Computed values

HSE run on La2Ni4BiAs3 (space group P-4m2) finished: calculated energy gap including spin-orbit interaction = 0.00 eV
r²SCAN run on HfPt7 (space group I4/mmm) finished: calculated energy gap including spin-orbit interaction = 0.00 eV
HSE run on Ca2HgPb (space group Fm-3m) finished: calculated energy gap including spin-orbit interaction = 0.11 eV
r2SCAN+U run on Bi2ZnFeO6 (space group P4mm) finished: calculated energy gap including spin-orbit interaction = 0.00 eV